PBEsol+DMFT run on tetragonal HO₂SrV (P4/mmm, #123) finished: maximum PM-phase persistent d-shell moment = 1.836 Bohr magnetons, largest instantaneous d-shell magnetic moment = 2.196 Bohr magnetons, quasiparticle mass enhancement = 5.983
DFT-r2SCAN run on Ru3CoAgAl4 (Fmm2), +3.6% biaxial strain in the (001) plane finished: spin polarization near the Fermi level = -14.03 %, maximum atom-resolved spin moment = 2.108 Bohr magnetons, strain energy = 22.64 meV per atom, average in-plane normal stress (+ tensile, − compressive) = 7.323 GPa
MS-PBEl run on TiRu5Al4 (P4/mmm), at 2.5 GPa finished: calculated bandgap energy = 0.00 eV
DFT (LDA) run on monoclinic HfPt₂Se₃Te₃ (Cm, #8) (remark: doubtful: it includes the strain energy of another functional's geometry) finished: E_f = -0.49 eV/atom